Simulation summary

amorphous oxide of Ga and Zn in the atomic ratio 1:1, O atom (bonded to 2 Ga and 2 Zn; to 2 Ga and 1 Zn without the defect; 2.93 Å from the defect) at interstitial H (charge -1; as a hydroxyl; nearest metals Zn at 2.4 Å, Ga at 2.5 Å, Ga at 2.6 Å, Zn at 2.7 Å and Ga at 3.0 Å); HSE06 on r2SCAN geometries (remark: such values missed their lab check; a learned potential made the glass; metals trap two of the electrons; includes a lasting rearrangement of the glass); C_Q(¹⁷O) 2.62 MHz